{"formula": "4H-carborundum", "case": "scandium-phosphorus pair (ScSi–PSi), 4H polytype, charge 0, on the Si site with 4 C at 1.88 to 1.89 Å, atom: Sc with 4 C at 2.10 to 2.14 Å, part of the defect", "xc": "PBEsol ΔSCF on r2SCAN geometries", "remark": "such values missed their lab check, which had only other elements", "Sc 2p BE shift referenced to the scandium-on-silicon defect with charge -1 [eV]": 0.47}
{"formula": "ordered Hf₀.₅Zr₀.₅O₂", "sg": "Pc", "case": "vacancy-scandium pair (VO–ScHf), polar orthorhombic phase, Hf and Zr in alternate (001) planes, charge -1, on the O site with 2 Hf at 2.13 to 2.25 Å and 2 Zr at 2.13 to 2.26 Å, atom: Sc with 6 O at 2.06 to 2.25 Å, part of the defect", "xc": "HSE06 ΔSCF on r2SCAN geometries", "remark": "such values missed their lab check, which had only other elements", "Sc 2p BE shift referenced to the scandium-on-hafnium defect with charge -1 [eV]": -1.11}